Calculated properties

Q: What does PBEsol on HSE06 geometries give for Sc on Al's site next to interstitial N in wurtzite AlN (space group P63mc) (charge +1, spin 1, about Cs symmetry, nucleus: Al with 4 N at 1.84 to 1.91 Å, 2.6 Å from the atom with the most spin, mean of 2 alike)?
A: The ²⁷Al quadrupolar coupling constant is 12.9 MHz and the ∫(ρ↑ − ρ↓) dV over the atom's Voronoi cell is 0.035 electrons.